[r2SCAN] α-vanadium hemicarbide: shear modulus = 125 GPa, Young's modulus = 324 GPa
[r2SCAN+rVV10] HfSe2/PtSe2 bilayer: binding energy = 14.5 meV/Å², spacing = 3.43 Å, interface dipole = 0.0160 eV
[r2SCAN+rVV10] Imm2 SrSi6N8(010) on R-3c Al2O3(0001): work of separation = 2.09 J/m², shortest distance across = 1.60 Å, interface dipole = 0.840 eV
[r2SCAN+rVV10 with HSE06 band edges] fcc Au(111)/trigonal MgCl2(0001) contact (remark: this method failed a lab check: a barrier's change between two metals on one substrate): electron barrier = 2.62 eV, hole barrier = 4.39 eV
[r2SCAN+rVV10] film of trigonal GeO2(10-10) on trigonal BaMg2Sb2(0001): work of separation = 2.50 J/m², shortest distance across = 1.85 Å, interface dipole = 3.38 eV
[r2SCAN+rVV10 with HSE06 band edges] rocksaline MgMoN2(10-12) deposited on cubic Ge(110), coincidence cell 2: valence offset (film less substrate) = -0.110 eV, conduction offset (film less substrate) = 0.498 eV
[r2SCAN+rVV10 with HSE06 band edges] P-43m Cu3TaSe4(110) on Pm-3m BaSnO3(110), fit 2: valence offset (film less substrate) = 2.58 eV, conduction offset (film less substrate) = 2.39 eV
[HSE06 + spin-orbit coupling] MgS0.625Se0.125Te0.25/Zn0.0625Cd0.9375S on InP(001): electron barrier from the first layer into the second = -1.33 eV, hole barrier from the first layer into the second = 0.370 eV, calculated first layer's gap = 3.07 eV, calculated second layer's gap = 2.10 eV
[r2SCAN+rVV10] film of tetragonal TiGa3(112) on bcc Nb(110), coincidence cell 3: work of separation = 3.70 J/m², shortest distance across = 2.58 Å, contact potential = -0.632 eV
[r2SCAN+rVV10 with HSE06 band edges] tetragonal AgAlS2(101) deposited on cubic Y3Al5O12(110): valence offset (film less substrate) = 2.29 eV, conduction offset (film less substrate) = -0.764 eV
[r2SCAN+rVV10] film of hexagonal TaB2(0001) on rhombohedral La4Ti3O12(0001) (remark: this method failed a lab check: work of separation): work of separation = 1.81 J/m²
[r2SCAN+rVV10] film of orthorhombic Si2CN4(100) on cubic BaS(100): work of separation = 0.965 J/m², shortest distance across = 2.18 Å, interface dipole = 1.66 eV
[HSE06 + spin-orbit coupling] In0.875Ga0.125P/In0.125Ga0.875P, strained to AlAs (001): electron barrier from the first layer into the second = 0.246 eV, hole barrier from the first layer into the second = -0.0304 eV, calculated first layer's gap = 1.49 eV, calculated second layer's gap = 1.70 eV
[r2SCAN+rVV10] I4/mmm K2MgH4(001) on I-4 Cu2ZnSnS4(100): work of separation = 0.836 J/m², shortest distance across = 1.38 Å, interface dipole = -2.69 eV
[r2SCAN+rVV10 with HSE06 band edges] cubic LuPd(110)/cubic RuSi(110) contact (remark: this method failed a lab check: a barrier's change between two metals on one substrate): electron barrier = 0.453 eV, hole barrier = 0.243 eV
[PBE0] Rb2LaNb2O7Cl (P4/mmm, tetragonal): calculated least direct gap = 3.87 eV, density = 4.68 g/cm³, energy above competing phases = 24 meV/atom
[r2SCAN+rVV10 with HSE06 band edges] Fm-3m BaS(100) on Fd-3m Si(111): valence offset (film less substrate) = -2.31 eV, conduction offset (film less substrate) = -0.365 eV
[HSE06 with r2SCAN's spin-orbit shift] In2Se3-tet/phosphorene bilayer: calculated lower sheet's gap = 1.55 eV, calculated upper sheet's gap = 1.50 eV
[r2SCAN+rVV10 with HSE06 band edges] tetragonal BaO2(110) deposited on rhombohedral RbSmO2(10-14) (remark: 4f levels left out): valence offset (film less substrate) = 0.194 eV, conduction offset (film less substrate) = -0.833 eV
[r2SCAN+rVV10] R-3 CaSnO3(01-12) on F-43m AlP(110): work of separation = 1.79 J/m², shortest distance across = 1.78 Å, interface dipole = -2.22 eV
[r2SCAN+rVV10] film of CrB-type NiB(010) on TaN(11-20) (P-62m): work of separation = 2.27 J/m², shortest distance across = 1.90 Å
[r2SCAN+rVV10] film of monoclinic Lu2WO6(001) on tetragonal CuGaS2(110): work of separation = 1.31 J/m², shortest distance across = 1.82 Å, interface dipole = -0.904 eV
[r2SCAN+rVV10 with HSE06 band edges] orthorhombic LiC(011) deposited on cubic Ge(100), coincidence cell 2: valence offset (film less substrate) = -3.48 eV, conduction offset (film less substrate) = 0.495 eV
[r2SCAN+rVV10] film of cubic Mg2Sn(110) on cubic CdTe(110): work of separation = 1.08 J/m², shortest distance across = 2.79 Å, interface dipole = -0.0930 eV